{"compound": "(001)-oriented HfZrN2 surface", "space_group": "Pmmn, orthorhombic", "system": "16.3 Å film", "method": "r2SCAN+D3(BJ)", "surface energy γ [J/m^2]": 2.56}
{"compound": "B19 MoRh", "method": "r2SCAN", "atomic volume [A^3/atom]": 14.5}